{"compound": "NbO7Y3", "space_group": "Cmcm", "method": "HSE06 hybrid DFT", "ΔHf [eV/atom]": -3.48}
{"compound": "Mn2NbZr", "space_group": "P4/mmm", "method": "GGA-PBEsol", "ΔHf [eV/atom]": -0.11}
{"compound": "LaRhGa3", "space_group": "I4mm", "method": "HSE06 hybrid DFT", "ΔHf [eV/atom]": -0.83}
{"compound": "ordered K0.5Na0.5MgP", "space_group": "P4mm", "method": "PET-MAD-S 1.6+D3(BJ) (machine-learned potential)", "ΔHf [eV/atom]": -0.80}
{"compound": "LiNa2NbS4", "space_group": "P-42m", "method": "GGA-PBEsol", "ΔHf [eV/atom]": -1.08}
{"compound": "BCaKN2", "space_group": "I-4m2", "method": "PET-MAD-S 1.6 (machine-learned potential)", "ΔHf [eV/atom]": -0.88}
{"compound": "TaSbO5", "space_group": "P4/nmm", "method": "DFT-LDA", "remark": "doubtful: it includes the strain energy of another functional's geometry", "ΔHf [eV/atom]": -2.27}
{"compound": "CoPdAgIn", "space_group": "Pmmm", "method": "optB88-vdW", "remark": "doubtful: it relaxed to a cell whose proportions differ from the given one's by over 8%", "ΔHf [eV/atom]": 0.03}